{"compound": "MgAl(10-10) slab", "space_group": "No. 166", "system": "slab thickness = 4.4 Å", "method": "EAM (force field)", "surface energy γ [J m-2]": 0.84}
{"compound": "Te(0001) slab", "space_group": "No. 152", "system": "slab thickness = 4.0 Å", "method": "DFT-PBE", "remark": "doubtful: it includes the strain energy of another functional's geometry", "surface energy γ [J m-2]": 0.34}
{"compound": "MoSi2-type FeAl2", "space_group": "I4/mmm", "system": "(110) surface, 10.5 Å film", "method": "PET-OMAD-S+D3(BJ) (machine-learned potential)", "surface energy γ [J m-2]": 2.58}
{"compound": "hcp Co", "space_group": "P63/mmc", "system": "(0001) surface, 10.1 Å film", "method": "DFT (LDA)", "remark": "doubtful: it includes the strain energy of another functional's geometry", "surface energy γ [J m-2]": 3.08, "measured": "Co (β (HCP), P63/mmc): mean surface energy 2.1 J/m²"}
{"compound": "RuNiCu3(110) slab", "space_group": "No. 107", "system": "slab thickness = 7.1 Å", "method": "DFT (LDA)", "remark": "doubtful: it includes the strain energy of another functional's geometry", "surface energy γ [J m-2]": 2.75}
{"compound": "CoFe(110) slab", "space_group": "No. 221", "system": "slab thickness = 9.9 Å", "method": "EAM (force field)", "surface energy γ [J m-2]": 1.76}
{"compound": "ordered Ga0.5Al1.5S3(010) slab", "space_group": "No. 8", "system": "slab thickness = 5.4 Å", "method": "PET-MAD-S 1.6 (machine-learned potential)", "surface energy γ [J m-2]": 0.39}
{"compound": "rutile VO2(001) slab", "system": "slab thickness = 4.2 Å", "method": "DFT-PBEsol", "surface energy γ [J m-2]": 1.64}
{"compound": "LaCuOSe", "space_group": "P4/nmm", "system": "(100) surface, 8.1 Å film", "method": "DFT-PBEsol", "remark": "doubtful: it includes the strain energy of another functional's geometry", "surface energy γ [J m-2]": 0.76}
{"compound": "ordered In0.5Ga0.5Sb(11-20) slab", "space_group": "No. 156", "system": "slab thickness = 4.5 Å", "method": "RPBE", "remark": "doubtful: it includes the strain energy of another functional's geometry", "surface energy γ [J m-2]": 0.18}
{"compound": "BeCdZnSe3(11-20) slab", "space_group": "No. 156", "system": "slab thickness = 7.9 Å", "method": "DFT-r2SCAN", "surface energy γ [J m-2]": 0.28}
{"compound": "monoclinic NaOH", "space_group": "P21/m", "system": "(010) surface, 8.4 Å film", "method": "DFT-PBE", "remark": "doubtful: it includes the strain energy of another functional's geometry", "surface energy γ [J m-2]": 0.43}